{"compound": "amorphous InGaZnO4 of low density (5.24 g/cm³)", "system": "O atom (neighbours Ga at 1.89 Å (which has 4 O), Ga at 1.91 Å (5 O), Zn at 2.04 Å (4 O), In at 2.42 Å (5 O)), defect-free, quenched sample 2", "method": "LAK ΔSCF on r²SCAN geometries", "remark": "not checked against measurements; a learned potential made the glass", "core-level O 1s binding-energy shift (relative to its element's mean in the defect-free film) [eV]": 0.71}